Computed values

compound, system, functional, remark, "valence band top measured from that of the wurtzite phase, using anion alignment [eV]", "lowest unoccupied level relative to that of the wurtzite phase, aligned at the anions [eV]"
layered hexagonal (held flat) Al0.75Sc0.25N with Ga on 8.33% of the cation sites, "stress-free, one quasi-random Al32Sc12Ga4N48 cell", HSE06 on r²SCAN+rVV10 geometries, not checked against measurements, 1.28, -0.40
zinc blende GaN with Zr on 6.25% of the cation sites and compensating vacancies on 2.08% of the cation sites, "stress-free, one quasi-random Ga44Zr3N48 cell", HSE06 on r²SCAN+rVV10 geometries, not checked against measurements, -0.28, -0.17
layered hexagonal (held flat) AlN with Ca on 25% of the cation sites and Zr on 25% of the cation sites, "stress-free, one quasi-random Al24Ca12Zr12N48 cell", HSE06 on r²SCAN+rVV10 geometries, not checked against measurements, 0.31, -0.38
NaCl-type GaN with beryllium substituting for 2.08% of the cations and oxygen for 2.08% of the anions, "zero pressure, one Ga47BeN47O SQS", HSE06 on r²SCAN+rVV10 geometries, not checked against measurements, 0.17, -1.08
Er-doped rocksalt GaN with 50% of the cation sites substituted, "zero pressure, one Ga24Er24N48 SQS", HSE06 on r²SCAN+rVV10 geometries, not checked against measurements; 4f levels left out, 0.59, 0.03
In-doped rocksalt Al0.75Sc0.25N with 4.17% of the cation sites substituted, "zero pressure, one Al34Sc12In2N48 SQS", HSE06 on r²SCAN+rVV10 geometries, not checked against measurements, 0.99, -0.67
layered hexagonal (held flat) AlN with Zn on 4.17% of the cation sites and Ti on 4.17% of the cation sites, "stress-free, one quasi-random Al44Zn2Ti2N48 cell", HSE06 on r²SCAN+rVV10 geometries, not checked against measurements, 0.87, -0.24
layered hexagonal (held flat) GaN with Mg on 8.33% of the cation sites and Zr on 8.33% of the cation sites, "stress-free, one quasi-random Ga40Mg4Zr4N48 cell", HSE06 on r²SCAN+rVV10 geometries, not checked against measurements, 0.55, -0.01
zinc-substituted zincblende Al0.75Sc0.25N with a cation-site dopant fraction of 12.5% balanced by vacancies at 4.17% of the nitrogen positions, "zero pressure, one Al30Sc12Zn6N46 SQS", HSE06 on r²SCAN+rVV10 geometries, not checked against measurements, -0.12, -0.43
cubic zinc-blende Ga0.75Sc0.25N with 16.7% of the cations substituted by In, "zero pressure, one Ga28Sc12In8N48 SQS", HSE06 on r²SCAN+rVV10 geometries, not checked against measurements, -0.12, -0.18
La-doped rocksalt AlN with 8.33% of the cation sites substituted, "zero pressure, one Al44La4N48 SQS", HSE06 on r²SCAN+rVV10 geometries, not checked against measurements, 0.40, -0.40
"In-doped layered hexagonal GaN (25% of cation sites, layers held flat)", "zero pressure, one Ga36In12N48 SQS", HSE06 on r²SCAN+rVV10 geometries, not checked against measurements, 0.27, -0.01